First-principles data

Within r²SCAN (VASP), Ge on Si's site at the quadruple Shockley stacking fault (4,4) on (0001) in SiC [P63mc] (4H polytype, Zhdanov numbers counted towards the Si face, charge 0) (remark: not checked against measurements) is found to have an E_seg (site nearest the SF plane vs. bulk h site, negative = bound) of -0.001 eV.
Co-substituted Ru(0001) (one host atom replaced in the top layer) was studied in BEEF-vdW on rescaled rev-vdW-DF2 geometries (remark: the same calculation in rev-vdW-DF2 missed its lab check on pure metals; reference state: a lower magnetic state may have been missed), where its ΔE_seg (this site minus the equivalent site at 4.2 Å depth) equals -0.23 eV.
Nb_Al at the (111) CTB in aluminum [Fm-3m, No. 225] was studied in RPBE on rescaled r²SCAN geometries (VASP) (remark: not checked against measurements; the reference site may not be converged), where its segregation energy at the site closest to the fault plane (negative = bound) equals -0.054 eV.
Cu-site In at the energy barrier top for 1/6[11-2] shear on (111) in copper [Fm-3m, No. 225] was studied in RPBE on r²SCAN geometries (remark: not checked against measurements), where its segregation energy at the site closest to the fault plane (negative = bound) equals -0.102 eV.
Within DFT (r2SCAN), platinum on an aluminum site at an antiphase domain boundary lying on (112) in ruthenium aluminide [Pm-3m, No. 221] (displacement vector 1/2[11-1], after lateral displacement from the ideal structure) (remark: not checked against measurements; may be too low, as whole planes slid) is found to have a segregation energy at the site closest to the fault plane (negative = bound) of -1.199 eV.
Within PBEsol on rescaled r²SCAN geometries (VASP), the H interstitial at a (110) APB in gallium arsenide [F-43m, No. 216] (with an in-plane translation away from the ideal structure, q = +1) (remark: not checked against measurements) is found to have a segregation energy at the lowest-energy site in the fault (negative = bound) of -0.638 eV.
Within rev-vdW-DF2, substitutional Mo at the Co site 0.1 Å below the Co/Si-terminated CoSi(100) surface (remark: this method missed its lab check on pure metals) is found to have a ΔE_seg (this site minus the equivalent site at 4.3 Å depth) of -0.59 eV.
Within PBEsol on rescaled r²SCAN geometries (VASP), Be_Cd at the (0001) I2 stacking fault in cadmium selenide [P6_3mc, No. 186] (in the q = 0 charge state) (remark: not checked against measurements) is found to have a segregation energy at the site closest to the fault plane (negative = bound) of -0.009 eV and a segregation energy at the lowest-energy site near the fault (negative = bound) of -0.019 eV.
Within DFT (r2SCAN), Zr_W at the (112) CTB in tungsten [Im-3m, No. 229] (remark: not checked against measurements) is found to have a segregation energy at the site closest to the fault plane (negative = bound) of -0.113 eV.
Within PBEsol on r²SCAN geometries, substitutional Bi on the N site at the (10-10) IDB* in aluminum nitride [P6_3mc, No. 186] (in the q = 0 charge state) (remark: not checked against measurements) is found to have a segregation energy at the site closest to the fault plane (negative = bound) of 0.170 eV and a segregation energy at the lowest-energy site near the fault (negative = bound) of -0.057 eV.
Within HSE06 on r²SCAN geometries, the O vacancy at the inversion domain boundary of the type IDB* on (10-10) in ZnO [P63mc] (charge 0) (remark: not checked against measurements) is found to have a segregation energy at the site closest to the fault plane (negative = bound) of -0.069 eV and a segregation energy at the lowest-energy site near the fault (negative = bound) of -0.075 eV.
Within PBEsol on rescaled r²SCAN geometries (VASP), N substituting for Ge at an extrinsic stacking fault (ESF) on (111) in germanium [Fd-3m, No. 227] (in the q = +1 charge state) (remark: not checked against measurements) is found to have a segregation energy at the site closest to the fault plane (negative = bound) of -0.002 eV and a segregation energy at the lowest-energy site near the fault (negative = bound) of -0.025 eV.
Within RPBE on r²SCAN geometries, Re_Ir at the (111) CTB in iridium [Fm-3m, No. 225] (remark: not checked against measurements; the reference site may not be converged) is found to have a segregation energy at the site closest to the fault plane (negative = bound) of -0.078 eV.